Computed values

crystal & case & method & remark & result \\
\hline
Si0.5Ge0.5(100)-(2×1), with one H on each dimer atom & etch step (*Ge)2(*SiH)GeH + H2O2(g) → (*Ge)(*SiH)GeH(OH) + *Ge(OH) (H2O2 breaking the Ge-Ge back bond), 1.22 nm² cell & RPBE//r2SCAN+rVV10 & not checked against measurements; one random arrangement of the alloy; other bonds change too & reaction energy relative to the separated reactants -2.03 eV \\
*SiClCH2CHCH2 → *CH2CHCH2 + *SiCl on the Si-terminated (111) facet of NiSi2 & - & RPBE//rev-vdW-DF2 & not checked against measurements & energy of reaction with all species adsorbed separately 0.37 eV \\